DFT results

Formula  Space group  Functional  Remark  Sc4Ti3O12–Sc4Zr3O12 mixing energy (R-3 endmembers as reference) [meV atom⁻¹]
rhombohedral Ti2ZrSc4O12  R-3, rhombohedral  optB88-vdW  doubtful: it includes the strain energy of another functional's geometry  -4.207